rock-salt americium phosphide, (001) facet, 8.4 Å thick by LDA → specific surface energy 1.0 J m-2
trigonal In$_6$Cu$_3$Co [P3m1], (11-20) facet, 8.9 Å thick by HSE06 (remark: doubtful: it includes the strain energy of another functional's geometry) → specific surface energy 0.7 J m-2
cubic Cs$_2$PoI$_6$ [Fm-3m], (111) facet, 20.3 Å thick by LAK (remark: doubtful: it includes the strain energy of another functional's geometry) → specific surface energy 0.1 J m-2
tetragonal RbCuCl$_3$ (rubidium copper trichloride) [I4/mmm], (100) facet, 6.8 Å thick by LDA (remark: doubtful: it includes the strain energy of another functional's geometry) → specific surface energy 0.3 J m-2
tetragonal Al$_3$Mn$_4$Ta [P4/mmm], (110) facet, 6.3 Å thick by PBEsol → specific surface energy 2.2 J m-2
Ni3Sn-type La3Al [P63/mmc], (0001) surface, 8.1 Å film by TM (remark: doubtful: it includes the strain energy of another functional's geometry) → specific surface energy 1.0 J m-2
tetragonal Mo$_4$Nb [I4/m], (100) facet, 10.6 Å thick by HSE06 (remark: doubtful: it includes the strain energy of another functional's geometry) → specific surface energy 3.5 J m-2
monoclinic BiPd$_8$Pt$_2$ [C2/m], (100) facet, 13.8 Å thick by HSE06 (remark: doubtful: it includes the strain energy of another functional's geometry) → specific surface energy 1.9 J m-2
orthorhombic Ni$_5$Fe$_4$ [Immm], (010) facet, 4.4 Å thick by PBEsol (remark: doubtful: a label or description may not fit the structure that was computed) → specific surface energy 2.9 J m-2
orthorhombic IrCr [Cmmm], (100) facet, 5.7 Å thick by r2SCAN (remark: doubtful) → specific surface energy 2.4 J m-2
tetragonal Ag$_5$Zr$_3$ [P4/mmm], (110) facet, 11.8 Å thick by PBEsol → specific surface energy 1.4 J m-2
orthorhombic Mo$_2$TaTi [Cmcm], (110) facet, 10.3 Å thick by r2SCAN+SOC → specific surface energy 3.0 J m-2
orthorhombic ordered Ba$_{0.5}$Ca$_{0.5}$O [Pnma], (010) facet, 7.3 Å thick by HSE06 → specific surface energy 0.8 J m-2
orthorhombic NbTa$_2$P [Cmcm], (010) facet, 4.8 Å thick by r2SCAN → specific surface energy 2.7 J m-2
tetragonal AuKC$_2$ [P4/mmm], (110) facet, 12.0 Å thick by TPSS (remark: doubtful: it includes the strain energy of another functional's geometry) → specific surface energy 0.1 J m-2
rhombohedral ZnSiO$_3$ (zinc metasilicate) [R3m], (11-20) facet, 6.3 Å thick by optPBE-vdW (remark: doubtful: it includes the strain energy of another functional's geometry) → specific surface energy -0.1 J m-2
tetragonal ordered Zr$_{0.75}$Ti$_{0.25}$N [I4/mmm], (100) facet, 9.0 Å thick by PET-OMat-S (machine-learned potential) → specific surface energy 1.1 J m-2
YPtZnAl2 [I4mm], (100) surface, 12.2 Å film by TM (remark: doubtful: it includes the strain energy of another functional's geometry) → specific surface energy 1.7 J m-2
rhombohedral PdRh$_2$Ru [R-3m], (11-20) facet, 8.0 Å thick by r2SCAN → specific surface energy 2.5 J m-2
monoclinic ZnHgMgTe$_3$ [Cm], (010) facet, 6.7 Å thick by PBEsol → specific surface energy 0.3 J m-2
orthorhombic CoTa [Cmcm], (010) facet, 4.1 Å thick by r2SCAN+rVV10 → specific surface energy 3.3 J m-2
orthorhombic MoW$_2$Nb$_2$Ta [Cmmm], (100) facet, 9.6 Å thick by PET-OMat-S (machine-learned potential) → specific surface energy 3.1 J m-2
orthorhombic YGe$_3$ [Cmcm], (100) facet, 6.0 Å thick by PBEsol → specific surface energy 1.3 J m-2
tetragonal Zn$_2$SrGe$_2$ [P4/nmm], (100) facet, 6.5 Å thick by PET-OMat-S (machine-learned potential) → specific surface energy 0.6 J m-2